Formula, Space group, System, Method, Remark, Result
(001)-oriented cubic Sb5Se8 surface, F-43m, 5.8-Å-thick slab, HSEsol, -, N(E) within ~0.2 eV of E_F 0.312 states/eV per atom
(101)-oriented tetragonal Rb2TeO2F4 surface, I4/m, 10.2-Å-thick slab, r²SCAN, -, E_surf 0.1 J/m2
In7AlPAs7, Pmm2, "neutral P-on-In antisite (site 4 of 7), 32-atom cell, from the pure elements", r²SCAN, doubtful: it includes the strain energy of another functional's geometry, E_form 2.6 eV
MnNaRb2F6, -, "thin (100)-oriented layer, about 12 Å thick, with hydrogen in place of the outermost fluorine", r²SCAN, doubtful: the result may have an error that comes from the set-up or the analysis, maximum local spin moment 3.458 Bohr magnetons
(110)-oriented monoclinic Mo8W2Ta surface, C2/m, 8.3-Å-thick slab, PBEsol, -, E_surf 3.5 J/m2
orthorhombic Zr3N2, Immm, -, PET-OMat-S (machine-learned potential), -, Voigt–Reuss–Hill shear modulus 98.17 GPa; VRH-averaged elastic modulus E 248.0 GPa; ν_VRH 0.263; aggregate compressional wave velocity V_P 6.702 km/s; isotropic aggregate V_S 3.800 km/s; Debye temperature from elastic wave velocities 513.1 K
tetragonal CuTlS, P4/nmm, "Pd_Cu center, 1/8 substitution", HSE06, -, theoretical widest band gap in the vicinity of the Fermi level 0.601 eV; theoretical E_gap (HOMO-LUMO) 0.000 eV
(010)-oriented orthorhombic FeSb2 surface, Pnnm, 6.4-Å-thick slab, r²SCAN+rVV10, doubtful, WF 4.9 eV
CrNa3O4, -, "thin (100)-oriented layer, slab thickness of about 10 Å, surface indexed in the ordered cell", HSE06, doubtful, theoretical bandgap 0.3 eV
(100)-oriented tetragonal Hg3SnS4 surface, I-42m, 15.0-Å-thick slab, SG4, -, electron affinity χ 4.2 eV
(001)-oriented monoclinic Ag2TeO3 surface, P2_1/c, 3.6-Å-thick slab, HSE12s, -, theoretical bandgap 3.3 eV
hexagonal Ni2Fe, P-62m, -, PET-OMat-S (machine-learned potential), -, average volume per atom 11 Å^3/atom
orthorhombic SnCaO3, -, "Se_O center (next to 2 Ca and 2 Sn), 1/24 substitution", HSE06, -, "unit-cell edge length a 5.662 Å; b-axis lattice constant 8.174 Å; lattice constant c 5.572 Å; ⟨d_NN⟩ (dopant site, 4-fold coordination) 2.583 Å; relative change in volume per atom 4.575 %"
monoclinic SnGeSeTe, Cc, "In_Sn center, 1/8 substitution", HSE06, -, theoretical E_gap (HOMO-LUMO) 0.000 eV
PtY2As2, -, "thin (11-20)-oriented layer, around 8 Å in thickness, indices relative to the ordered structure's axes, outermost Pt exchanged for Ag", PBEsol, -, WF 3.7 eV
VPd3Cu2, P4/mmm, "(101) surface, 13.2 Å film", rMS-RPBEl, -, theoretical bandgap 0.0 eV
orthorhombic Al2Ga3In3P8, P222, "B_Al center, 1/4 substitution", HSE06, -, theoretical widest band gap in the vicinity of the Fermi level 2.052 eV; theoretical E_gap (HOMO-LUMO) 2.052 eV
H2InPO5, P-1, "(100) surface, 10.4 Å film", WC, -, theoretical bandgap 1.6 eV
InGa4P5, R3m, "(11-20) surface, 7.8 Å film", HSE06, -, theoretical min. direct gap 2.373 eV
(110)-oriented tetragonal NiZrHf2 surface, P4/mmm, 4.5-Å-thick slab, r²SCAN+rVV10, -, E_surf 1.9 J/m2
(100)-oriented tetragonal Ga2Ti2Hf surface, P4/mbm, 14.4-Å-thick slab, r²SCAN, -, average distance from each atom to its closest neighbor 2.647 Å; geometric slab thickness excluding atomic radii 13.15 Å; minimum atomic pair distance r_min 2.538 Å
cubic AlCuPt, F-43m, -, OFR2, -, theoretical bandgap 0.0 eV
monoclinic V2PtS6, C2/m, -, PBEsol+DMFT, -, largest persistent d-electron local moment in the paramagnet 0.050 Bohr magnetons; largest equal-time local magnetic moment of any d shell 1.750 Bohr magnetons; quasiparticle mass renormalisation 1.065
tetragonal Zn2Ru2CaB, P4/mmm, -, SCAN+rVV10, -, N(E) within ~0.4 eV of E_F 0.599 states/eV per atom